| crystal | space group | case | method | result |
|---|---|---|---|---|
| K3VO10S2 | No. 4 | - | DFT (r2SCAN) | elastic stiffness C46 0.3 GPa |
| Gd2RuPt | P4/mmm | 155Gd Mössbauer spectrum | DFT (r2SCAN) | Gd isomer shift relative to the SmPd3 source 0.09 mm/s; quadrupole coupling eQV_zz at the Gd site 1.31 mm/s; EFG tensor eigenvalue Vzz for Gd 2.99 ×10²¹ V/m²; η of the EFG at Gd 0.00 |
| K6AtCl5 | C2/m | - | r2SCAN+rVV10 | effective electron mass in the b direction 0.42 m_e; electron mass transverse to that direction 0.41 m_e |
| AuCuNa2F8 | No. 2 | - | DFT (r2SCAN) | VB1–VB2 splitting 0.11 eV |
| Sr5Si7 | No. 189 | - | DFT (r2SCAN) | Si 3p PDOS per atom integrated over occupied states 3.4; normalized first moment of the occupied Si 3p projected density of states about EF -2.89 eV |
| BiAg2O3 | No. 52 | - | DFT (r2SCAN) | total solar absorptance of an opaque surface 75 %; luminous transmittance of a 10 nm thick film 73 %; spectral width of the hyperbolic regime 0.00 eV; interband ε2 averaged over 800–2500 nm 7.5 |
| V2CrScO6 | No. 1 | - | r2SCAN+U | hole mass mh at 12 degrees from [110] 20 m_e; valence-band hole effective mass at an angle of 16° to the reciprocal axis c* 28 m_e |
| ZnAu3Ba3 | No. 12 | - | DFT (r2SCAN) | modulus of rigidity 12.4 GPa; Young modulus 33.2 GPa; lateral contraction ratio ν 0.34; mass density 8.07 g cm⁻³; bulk modulus 33.6 GPa; universal anisotropy factor AU 0.27 |